HSE06 hybrid DFT run on La4Sb3Bi (space group I4/mmm), silicon replacing antimony (site 2 of 2), 1 out of 12 (remark: doubtful: it includes the strain energy of another functional's geometry) finished: substitutional energy = 2.4 eV